DFT results

| Compound | Symmetry | Functional | Result | observed |
|---|---|---|---|---|
| Cs2SnP2 | Ibam | HSE | calculated least direct gap 2.38 eV; calculated band gap with spin-orbit coupling 2.07 eV; density 3.93 g/cm³; energy above competing phases 1 meV/atom | - |
| InSbSe | C2/m | r²SCAN+rVV10 | exfoliation energy 18.7 meV/Å²; exfoliation energy without the dispersion term 4.48 meV/Å² | - |
| titanium tantalum nitride (Ti3TaN4) | Pm-3m, #221 | r²SCAN | shear modulus 195 GPa; Young's modulus 485 GPa | - |
| cesium manganese chloride (Cs2MnCl4) | I4/mmm, #139 | r²SCAN+U+rVV10 | formation energy -2.1 eV/atom | Cs2MnCl4 (phase not stated): formation enthalpy -333.8 kcal/mol (298 K, solution calorimetry) |